First-principles data

Crystal; Space group; System; Theory; Isotropic ¹⁴N hyperfine coupling a [MHz]; Axial ¹⁴N hyperfine coupling b (A∥ = a + 2b) [MHz]; Quadrupole coupling eQVzz/h of ¹⁴N [MHz]; Net spin on the atom (in its Voronoi cell) [electrons]
wurtzite AlN; No. 186; point defect N_Al, charge +3, spin 1/2, about Cs symmetry, nucleus: N with 3 Al at 1.88 to 1.91 Å, with the most spin; PBEsol on HSE06 geometries; 17.4; 32.8; 5.08; 0.734